A vacancy–vacancy defect pair (V_O–V_O) in monoclinic zirconium oxide (in its lowest form at each charge) was studied in r2SCAN (remark: the supercell may bias an open shell's anisotropy; not checked against measurements), where its slope of the formation energy with tensile biaxial strain in the (001) plane (charge +1, Fermi level at the valence band top) equals 36 meV/% and its slope of the formation energy with tensile strain under uniaxial stress along [100] (charge +1, Fermi level at the valence band top) equals 38 meV/%.

Within LAK, delta-Pd2Al3 (P-3m1) (r2SCAN structure) is found to have a product ρλ of resistivity and mean free path (constant mean free path, along a) of 13.2 ×10⁻¹⁶ Ω m², a product ρλ of resistivity and mean free path (constant mean free path, along c) of 20.1 ×10⁻¹⁶ Ω m² and a product ρλ of resistivity and mean free path (constant mean free path, from the conductivity's mean over directions) of 14.9 ×10⁻¹⁶ Ω m².